First-principles data

Crystal & Space group & Case & Theory & Remark & Result \\
\hline
mullite-type Bi2Al4O9 & - & (001) biaxial strain, ε = -1% & PET-OMAD-S (machine-learned potential) & - & energy difference ΔE with respect to the unstrained lattice 1.677 meV/atom; mean in-plane stress σ_∥ (positive = tensile) -2.204 GPa \\
CuAlSSe & R3m & (11-20) biaxial strain, ε = -1.5% & GGA-PBE & - & energy difference ΔE with respect to the unstrained lattice 2.206 meV/atom; mean in-plane stress σ_∥ (positive = tensile) -1.187 GPa \\
Si2GeSn & R3m & +0.5% uniaxial strain along [0001] & GFN1-xTB (tight binding) & - & energy difference ΔE with respect to the unstrained lattice 0.220 meV/atom; uniaxial stress (+ tensile, − compressive) 0.561 GPa \\
SiGe5N8 & Pm & (001) biaxial strain, ε = +1.6% & GGA-PBEsol & - & energy difference ΔE with respect to the unstrained lattice 6.332 meV/atom; mean in-plane stress σ_∥ (positive = tensile) 5.516 GPa \\
Ta6Mo & C2/m & +3% uniaxial strain along [010] & SevenNet-0 (machine-learned potential) & - & energy difference ΔE with respect to the unstrained lattice 3.694 meV/atom; uniaxial stress (+ tensile, − compressive) 2.139 GPa \\
RbLiF2 & C2/c & +1.6% [100] uniaxial strain & GGA-PBEsol & - & energy difference ΔE with respect to the unstrained lattice 0.612 meV/atom; uniaxial stress (+ tensile, − compressive) 0.795 GPa \\
MgLaTl & P-62m & +0.8% uniaxial strain along [11-20] & GGA-PBEsol & - & energy difference ΔE with respect to the unstrained lattice 0.394 meV/atom; uniaxial stress (+ tensile, − compressive) 0.541 GPa \\
W2Se3S & - & two-dimensional crystal, both in-plane lattice constants changed by -2% & PET-OMAD-S (machine-learned potential) & - & energy difference ΔE with respect to the unstrained lattice 13.07 meV/atom; average in-plane stress σ_2D (+ tensile, − compressive) -3.488 N/m \\
InCrV2O8 & C2/m & (001) biaxial strain, ε = -3% & PET-OMat-S (machine-learned potential) & - & energy difference ΔE with respect to the unstrained lattice 13.40 meV/atom; mean in-plane stress σ_∥ (positive = tensile) -5.380 GPa \\
Fe6Co2PtNi3 & Pm & biaxially strained by +2.4% in the (001) plane, cell otherwise fixed & SevenNet-0 (machine-learned potential) & - & energy difference ΔE with respect to the unstrained lattice 16.27 meV/atom; mean in-plane stress σ_∥ (positive = tensile) 8.755 GPa \\
MoRu9 & P-6m2 & (0001) biaxial strain, ε = -1% & GGA-PBEsol & doubtful & energy difference ΔE with respect to the unstrained lattice 6.234 meV/atom \\
Sr2ZrTiO6 & P4/mcc & (001) biaxial strain, ε = +1% & rigid-ion Morse (force field) & - & energy difference ΔE with respect to the unstrained lattice 2.397 meV/atom; mean in-plane stress σ_∥ (positive = tensile) 2.898 GPa \\
zincblende AlP & F-43m & (110) biaxial strain, ε = +1.6% & MACE-MPA-0 (machine-learned potential) & - & energy difference ΔE with respect to the unstrained lattice 6.081 meV/atom; mean in-plane stress σ_∥ (positive = tensile) 2.922 GPa \\
3C-SiC & F-43m & +1.5% uniaxial strain along [110] & GFN1-xTB (tight binding) & - & energy difference ΔE with respect to the unstrained lattice 2.732 meV/atom; uniaxial stress (+ tensile, − compressive) 5.154 GPa \\
GeSi2 & I-4m2 & (001) biaxial strain, ε = -1% & MACE-MPA-0 (machine-learned potential) & - & energy difference ΔE with respect to the unstrained lattice 1.610 meV/atom; mean in-plane stress σ_∥ (positive = tensile) -1.209 GPa \\
PbFe2TiO6 & R3 & (0001) biaxial strain, ε = +0.5% & SevenNet-l3i5 (machine-learned potential) & - & energy difference ΔE with respect to the unstrained lattice 0.534 meV/atom; mean in-plane stress σ_∥ (positive = tensile) 1.427 GPa \\
Sr2ZrNbO6 & I4/m & biaxially strained by +2.4% in the (100) plane, cell otherwise fixed & CHGNet 0.3.0 (machine-learned potential) & - & energy difference ΔE with respect to the unstrained lattice 12.49 meV/atom; mean in-plane stress σ_∥ (positive = tensile) 5.683 GPa \\
MoCrS2Se2 & P3m1 & +1.2% biaxial strain in the (0001) plane & rev-vdW-DF2 & - & energy difference ΔE with respect to the unstrained lattice 3.082 meV/atom; mean in-plane stress σ_∥ (positive = tensile) 2.396 GPa \\
MnFe2 & Cmmm & (001) biaxial strain, ε = +0.5% & MEAM (force field) & - & energy difference ΔE with respect to the unstrained lattice 0.576 meV/atom; mean in-plane stress σ_∥ (positive = tensile) 1.531 GPa \\
Sb2S3 & C2/m & (001) biaxial strain, ε = +1.5% & r2SCAN+D3(BJ) & - & energy difference ΔE with respect to the unstrained lattice 2.370 meV/atom; mean in-plane stress σ_∥ (positive = tensile) 0.959 GPa \\
SiSe2 & Ibam & +0.75% biaxial strain in the (100) plane & LDA & - & energy difference ΔE with respect to the unstrained lattice 0.590 meV/atom; mean in-plane stress σ_∥ (positive = tensile) 0.474 GPa \\
Sr3Ir2O7 & Ccce & +2% [100] uniaxial strain & r²SCAN & - & energy difference ΔE with respect to the unstrained lattice 1.866 meV/atom; uniaxial stress (+ tensile, − compressive) 2.362 GPa \\
MgZn2HgSe4 & Pmm2 & (001) biaxial strain, ε = +1% & MACE-MPA-0 (machine-learned potential) & - & energy difference ΔE with respect to the unstrained lattice 0.793 meV/atom; mean in-plane stress σ_∥ (positive = tensile) 0.480 GPa \\
BiSb3Te6 & R3m & (0001) biaxial strain, ε = -4.5% & PBE+D3(BJ) & - & energy difference ΔE with respect to the unstrained lattice 30.60 meV/atom; mean in-plane stress σ_∥ (positive = tensile) -3.138 GPa \\
TaNi3Cu3Ga & Pmmm & -1.6% [100] uniaxial strain & PET-OMat-S (machine-learned potential) & - & energy difference ΔE with respect to the unstrained lattice 0.460 meV/atom; uniaxial stress (+ tensile, − compressive) -0.708 GPa \\
Zn2SiGeP4 & Pc & biaxially strained by +3.6% in the (010) plane, cell otherwise fixed & GGA-PBEsol & - & energy difference ΔE with respect to the unstrained lattice 30.38 meV/atom; mean in-plane stress σ_∥ (positive = tensile) 6.544 GPa \\
Cd2HfTiO6 & R3 & (0001) biaxial strain, ε = -1% & PET-OMat-S (machine-learned potential) & - & energy difference ΔE with respect to the unstrained lattice 2.522 meV/atom; mean in-plane stress σ_∥ (positive = tensile) -3.284 GPa \\
Ge7Si & P3m1 & (0001) biaxial strain, ε = +0.5% & Tersoff (force field) & - & energy difference ΔE with respect to the unstrained lattice 0.663 meV/atom; mean in-plane stress σ_∥ (positive = tensile) 0.936 GPa \\
MgZnO2 & P4/mmm & -2.4% uniaxial strain along [110], other dimensions held & PET-OMAD-S+D3(BJ) (machine-learned potential) & - & energy difference ΔE with respect to the unstrained lattice 5.660 meV/atom; uniaxial stress (+ tensile, − compressive) -8.363 GPa \\
BN & P-6m2 & -1% [11-20] uniaxial strain & LDA & - & energy difference ΔE with respect to the unstrained lattice 2.386 meV/atom; uniaxial stress (+ tensile, − compressive) -9.137 GPa \\
SiO2 & P6222 & -0.75% biaxial strain in the (10-10) plane & GGA-PBEsol & - & energy difference ΔE with respect to the unstrained lattice 1.039 meV/atom; mean in-plane stress σ_∥ (positive = tensile) -1.530 GPa \\
YRe2SiC & Cmcm & +1% biaxial strain in the (001) plane & SevenNet-0 (machine-learned potential) & - & energy difference ΔE with respect to the unstrained lattice 1.930 meV/atom; mean in-plane stress σ_∥ (positive = tensile) 1.947 GPa \\